DFT results

At the HSE06 ΔSCF on r2SCAN+rVV10 geometries level, a Ga atom (bonded to 3 C, and to O of the surface) of intact adsorbed GaEt3 on a-InGaZnO4 (6.9 OH/nm²) (areal coverage of 0.86 per square nanometer) (remark: its lab check passed, but had no case like this; one small patch, and a learned potential made the glass; the surface is metastable, as it has a lower form; its calibration, in a metal, may not carry over) shows a core-level Ga 2p3/2 binding energy (from the vacuum level of the adsorbate-free surface, calibrated to one measured line) of 1120.85 eV.
According to r2SCAN ΔSCF on r2SCAN+rVV10 geometries, a surface Ga atom (bonded to 4 O; 1.5 Å below the surface's top heavy atom; one of 4 alike) of adsorbate-free β-Ga2O3(010) (remark: its lab check passed, but had no case like this; the surface is metastable, as it has a lower form; its calibration, in a metal, may not carry over) has a core-level Ga 2p3/2 binding energy (from the vacuum level, calibrated to one measured line) of 1122.93 eV.
At the PBEsol ΔSCF on r2SCAN+rVV10 geometries level, a surface Ga atom (bonded to 3 As, and to N of the adsorbate; 0.2 Å below the adsorbate-free surface's top heavy atom) beside intact adsorbed SiMe3(NMe2) on bare GaAs(110) (coverage 0.74 per nm²) (remark: its lab check passed, but had no case like this; its calibration, in a metal, may not carry over) shows a core-level Ga 2p3/2 binding energy (from the vacuum level of the adsorbate-free surface, calibrated to one measured line) of 1121.75 eV.
At the RPBE ΔSCF on r2SCAN+rVV10 geometries level, a Ga atom (in CH3Ga; bonded to C, and to 4 Mo of the surface) of reacted GaMe3 (split into CH3Ga (on Mo) and 2 × CH3 (on Mo)) on pristine Mo(110) (areal coverage of 0.89 per square nanometer) (remark: its lab check passed, but had no case like this; its calibration, in a metal, may not carry over; other products may be lower) shows a core-level Ga 2p3/2 binding energy (from the Fermi level, calibrated to one measured line) of 1115.84 eV.
According to HSE06 ΔSCF on r2SCAN+rVV10 geometries, a surface Ga atom (bonded to 3 N, and to Cl of the adsorbate; 0.1 Å below the adsorbate-free surface's top heavy atom; one of 2 alike) beside the adsorbed product of the step MoO2Cl2 → MoO2Cl* + Cl* on bare GaN(10-10) (coverage 1.01 per nm²) (remark: its lab check passed, but had no case like this; its calibration, in a metal, may not carry over; the product may have lower forms) has a core-level Ga 2p3/2 binding energy (from the vacuum level of the adsorbate-free surface, calibrated to one measured line) of 1121.84 eV.
At the HSE06 ΔSCF on r2SCAN+rVV10 geometries level, a Ga atom (in C2H6Ga; bonded to 2 C, and to N of the surface) of the adsorbed product of the step N-H* + GaMe3 → N-GaMe2* + CH4 on β-Si3N4(0001) surface with 6.0 NH2 and 6.0 NH groups per nm² (areal coverage of 0.67 per square nanometer) (remark: its lab check passed, but had no case like this; its calibration, in a metal, may not carry over; the product may have lower forms) shows a core-level Ga 2p3/2 binding energy (from the vacuum level of the adsorbate-free surface, calibrated to one measured line) of 1121.67 eV.